## SnCdSe2 (tin cadmium selenide) in Pmmn, on the lattice of SnZnSe2
DFT-r2SCAN results
computed band gap: 0.00 eV

## ordered Cd0.4Hg0.4Zn0.2Se in Imm2
DFT-HSE06 results
computed band gap: 0.77 eV

## ZnSnP2 (zinc tin phosphide) in R3m, on the lattice of ZnSnAs2
AM05 results
computed band gap: 0.00 eV
experimental value: ZnSnP2 (chalcopyrite, I-42d): band gap = 1.45 eV (300 K, direct, undoped)

## Mg2BiAsO6 in Cmcm
HISS+SOC results
computed band gap: 5.01 eV